NbS3-I, Nb-site W (site 2 of 2), sublattice concentration 1/8 by r2SCAN+D3(BJ) → cell length a 4.948 Å, lattice parameter b 6.724 Å, length of lattice vector c 9.083 Å, mean dopant–neighbour distance over the 8 closest atoms 2.516 Å, lattice volume change on a per-atom basis -1.526 %
MgGe2I6 (space group P-1) by r2SCAN+rVV10 → cell length a 4.198 Å, lattice parameter b 8.467 Å, length of lattice vector c 9.436 Å
rhombohedral Al6Ge5 (space group R-3c, #167), Ge-site Cd (6-fold site), sublattice concentration 1/20 by r²SCAN → cell length a 11.41 Å, length of lattice vector c 11.81 Å, mean dopant–neighbour distance over the 6 closest atoms 2.681 Å, lattice volume change on a per-atom basis 0.737 %
rhombohedral GeAs2Te4 (space group R-3m, #166) by rVV10 → cell length a 4.197 Å, length of lattice vector c 40.23 Å [experiment: a = 4.083, c = 40.38 Å (trigonal)]